DFT results

PET-OMAD-S (machine-learned potential) predicts that WGe2 in Fmmm has a cell volume per atom of 14.9 Å³ per atom. LDA+U gives PdCuP2O7 in C2 (remark: not the ground state) a DOS within ~0.4 eV of EF of 0.187 states/eV per atom, an electron spin polarization in an energy window around EF of -20.06 % and a maximum spin magnetic moment on a single atom of 0.738 μB. DFT-HSE06 gives La3Fe2Sb3O14 in R-3m a total magnetic moment per atom of 0.36 μB/atom. r2SCAN-L gives Ca2IrRh3 in R-3m a DOS within ~0.4 eV of EF of 1.017 states/eV per atom. PBEsol+DMFT predicts that MgMnIn4Se8 in R3m (remark: not the ground state) has a long-time d-shell moment in the paramagnet (maximum over sites) of 4.507 μB and a maximum instantaneous local moment of a d shell of 4.548 μB. r2SCAN+D3(BJ) predicts that Hg on the Ag site (Hg_Ag) in AgS2 in Fmmm (1 in 10) has a cell parameter a of 3.710 angstrom, a b-axis lattice constant of 10.55 angstrom, a length of lattice vector c of 12.76 angstrom, a doped-site bond distance d_avg, averaged over the 4 nearest neighbours of 2.636 angstrom and a relative change in volume per atom of 0.904 %. SOGGA predicts that Sn on the Ge site (Sn_Ge) in L12 Ni3Ge (1 in 8) has a substitution energy E_sub of 0.66 eV. r2SCAN+rVV10 predicts that a neutral O interstitial in La2CdZnAs2O2 in P-4m2 (32-atom cell, from the pure elements) has an energy of formation of -2.01 eV. BEEF-vdW gives Sn substituting for Tl in HCuTlSeO5 in P21/m (1 in 4) (remark: not the ground state) a total magnetization of the cell of 3.001 μB and a maximum spin magnetic moment on a single atom of 0.571 μB. DFT-r2SCAN predicts that a neutral vacant As site (Va_As) in gasparite-(La) (LaAsO4) (24-atom cell, from the pure elements) has an energy of formation of 7.95 eV. DFT-r2SCAN predicts that the (100) surface of Y2Pt2Bi in P4/mbm (15.8 Å film) has a vacuum work function of 3.29 eV. HSE06@PBE predicts that a two-dimensional structure of ordered GaSe0.75S0.25 in Cm (1 layer) (remark: doubtful) has an E_vac − E_CBM of 3.46 eV. N12 gives Co10Ni3Pt3 in Imm2 a calculated E_gap of 0.00 eV. HSE12s gives Se on the I site (Se_I) (site 2 of 2) in InSnI3 in Cmcm (1 in 18) a calculated width of the largest electronic gap close to EF of 0.772 eV, a calculated highest occupied to lowest unoccupied eigenvalue gap of 0.765 eV, a total magnetization of the cell of 1 μB and a maximum spin magnetic moment on a single atom of 0.287 μB. DFT-r2SCAN predicts that a neutral Ni-on-Sb antisite (5-fold site) in La2Pd4NiSb3 in P-4m2 (30-atom cell) has a mean outward displacement of first-shell atoms from the defect site of -0.176 angstrom and a largest atomic shift in the host crystal of 0.247 angstrom. WC predicts that the (010) surface of MgZn2S3 in Imm2 (11.6 Å film) has an E_vac − E_CBM of 3.90 eV.